[rev-vdW-DF2] orthorhombic ordered W0.75Mo0.25S2 (Pmm2), neutral tungsten monovacancy (site 3 of 3), 24-atom cell, μ_i = μ_i(pure element): defect formation energy = 6.21 eV